[GGA-PBEsol] ordered TaTi₃Si₂.₅Ge₁.₅ (Pm, no. 6): near-Fermi-level density of states (DOS, window half-width ≈ 0.4 eV) = 0.608 states/eV per atom
[PET-OMAD-S (machine-learned potential)] ordered Hf₀.₈Ti₀.₂Zn (P4/mmm, no. 123), (1 1 0) surface, thickness t = 9.1 Å: surface energy γ = 1.92 J/m²
[optB88-vdW] Cu2HgGeTe2S2 (Fmm2): volume = 24.9 Å3/atom
[HSE06] Pb₄SnSeTe₄ (I4mm, no. 107), neutral vacancy on the Te sublattice (V(Te)) (site 1 of 4), supercell of 30 atoms: theoretical gap between the highest occupied and lowest unoccupied levels = 0.000 eV
[HSE06] Zr₂TiN (P6₃/mmc, no. 194), (112̄0) surface, thickness t = 7.9 Å (remark: doubtful: it includes the strain energy of another functional's geometry): surface energy γ = 2.07 J/m²
[GGA-PBEsol] Y₆NiIn₂ (P6̄2m, no. 189), neutral native Y interstitial (Yᵢ), 27-atom cell, μi = μi(pure element): E_f = 1.96 eV
[HSE06] La₃RhIn₃Sn₂ (P6̄2m, no. 189), (101̄0) surface, thickness t = 19.9 Å (remark: doubtful: it includes the strain energy of another functional's geometry): surface energy γ = 0.81 J/m²
[PET-OMat-S (machine-learned potential)] HfFeCo₄ (F4̄3m, no. 216), neutral Fe antisite on the Hf site (Fe(Hf)), 24-atom cell, μi = μi(pure element): E_f = 1.74 eV
[HSEsol] Ti₂GaC MAX phase, Ta-on-Ti substitution (Ta(Ti)), 1 in every 16 substituted: near-Fermi-level density of states (DOS, window half-width ≈ 0.4 eV) = 0.261 states/eV per atom
[LDA] TiS (P-6m2), O substituting for S, 1 in 18 (remark: doubtful: it includes the strain energy of another functional's geometry): ΔE_sub = -0.79 eV
[GGA-PBEsol] ζ-Cu₁₀Sn₃ (P6₃/m, no. 176), Li-on-Cu substitution (Li(Cu)) (site 1 of 4), 1 in every 20 substituted: ΔE_sub = -0.73 eV
[LDA] MgPb3Se2Te2 (R3m), neutral Pb-on-Te antisite (next to 6 Pb), 32-atom cell (remark: doubtful: the moment doesn't fit the electron count, so bands are partly filled on this k-mesh): total spin moment ms of the cell = 1.205 μB, highest spin moment of any atom = 0.421 μB
[HSE06] Fe₂Ge (I4/mmm, no. 139): theoretical energy band gap = 0.00 eV
[LDA] AgSn (I4/m, no. 87) (remark: doubtful: it includes the strain energy of another functional's geometry): E_f = 0.07 eV atom⁻¹
[HISS] Ti₄NbGe₃ (I4/mcm, no. 140), (1 0 0) surface, thickness t = 10.0 Å: near-Fermi-level density of states (DOS, window half-width ≈ 0.2 eV) = 0.615 states/eV per atom
[MACE-MPA-0 (machine-learned potential)] CoNiInSb (P2₁, no. 4), (1 0 0) surface, thickness t = 14.6 Å: surface energy γ = 0.51 J/m²